We ran DFT-PBE on Be2Cu (Fd-3m) and found that its lattice parameter a is 5.993 Å, its calculated density is 5.035 g/cm3 and its mean distance to the closest neighbouring atom is 2.241 Å. Experimentally, Be2Cu (Fd-3m) has a = 5.95 Å (Cu2Mg type (C15)).
We ran DFT-PBEsol on LaYFe$_{2}$O$_{6}$ (#164) (remark: not the ground state) and found that its net spin moment is 0.8 μ_B/atom.
When AgS (#15) (-2.4% biaxial strain in the (001) plane) is calculated with DFT (LDA), the volume per atom is 18 Å^3/atom.
We ran DFT-PBEsol on PbZnTe$_{2}$ (#187) and found that its calculated E$_{g}$^dir is 0.675 eV.